α-cristobalite SiO2(101) with 4.9 single silanols per nm², band of the C-H stretch of CH2 bonded to C and N (the lower in wavenumber of 2 such; one mode per cell) at the reacting site after the step O-H* + Hf(NEtMe)4 → O-Hf(NEtMe)3* + HNEtMe, 1.6 nm² cell by rev-vdW-DF2 (remark: not checked against measurements; the product may have lower forms) -> infrared intensity (per cell, field normal to the surface) 16 km/mol
Mo_2 on Cl-terminated Si(100)-(2×1), one Cl per dimer atom, lowest-energy structure found, surface reactions included by r2SCAN+rVV10 (remark: this method missed its lab check; may include a change of the surface itself; it reacts with the surface, and a lower structure may well be missing) -> energy per atom relative to the bulk metal 2.07 eV, binding energy per atom against free atoms (positive if bound) 3.92 eV
Hf-substituted anatase TiO2 (1 Hf on Ti sites per 8 formula units), P2 film in (001) orientation, strained +2% along both in-plane directions by PBEsol (remark: not checked against measurements) -> strain energy relative to the stress-free cell 23.0 meV per formula unit, mean in-plane stress (positive if tensile) 5.1 GPa
the reaction Al(N(CH3)2)3* → Al(N(CH3)2)2* + N(CH3)2* on Al-terminated RuAl(100) by rev-vdW-DF2 (remark: this method missed its lab check) -> activation barrier from the adsorbed reactant 0.80 eV, energy of the transition state relative to the gas-phase reactant -2.16 eV
aqueous cleavage of the Ga-O bond of Ga(OH)2(H2O)-OGa(OH)2(H2O) (a cluster model of Ga2O3) by oxalic acid, 3 additional explicit water molecules, 1 M etchant, alternative to the lowest pathway found, incoming group binds to the metal first by LC-ωPBE-D3(BJ)/SMD//B3LYP-D4 (remark: this method missed its lab check; rough, as a constrained structure stands in for a saddle; the metal has fewer neighbors than in many solids, so may react far more easily than its film; the metal may hold too few waters; ωB97M-V's barriers on metals are below measured ones; forms with a further bridge, which can be much lower, were left out) -> Gibbs energy barrier at 25 °C (largest rise from the reactants or any minimum reached first) 57.3 kJ/mol
Al2MgO4 spinel (Fd-3m, #227), boron atom occupying a magnesium lattice site (B_Mg) by r²SCAN -> distance from the B atom to its nearest neighbour, O (charge +1) 1.45 Å, displacement of the B atom from the lattice site (charge +1) 0.47 Å
clean (001) face of TiSi2 in the C54 structure, C atom (bonded to 2 H and C, and to Si and Ti of the surface; one of 2 alike) of intact adsorbed C2H4, adsorption density 0.64 nm⁻² by r2SCAN ΔSCF on r2SCAN+rVV10 geometries (remark: not checked against measurements; the thin slab distorts; the surface is metastable, as it has a lower form) -> core-level C 1s binding-energy shift (relative to C bonded to 2 H and C in gaseous C2H4, after adding the adsorbate-free surface's work function) -2.63 eV, initial-state part of the C 1s shift (relative to C bonded to 2 H and C in gaseous C2H4, after adding the adsorbate-free surface's work function) 0.58 eV, final-state (screening) part of the C 1s shift (relative to C bonded to 2 H and C in gaseous C2H4, after adding the adsorbate-free surface's work function) -3.21 eV
O (interstitial) at the CSL interface between WSi2(110) (tetragonal) and TaN(0001) (WC prototype, Ta-terminated), areal solute density 1/0.71 nm⁻², commensurate 4:9 surface cells, θ = 0.2°, ε(TaN) = 3.1%, 2.3% by PBEsol (remark: the same calculation in r2SCAN missed its lab check; an idealized interface, with no sites tried inside the TaN; the conductor would break within itself first) -> Rice-Wang change in the work of separation per solute atom (negative if embrittling) (solute on the TaN fracture surface) -2.69 eV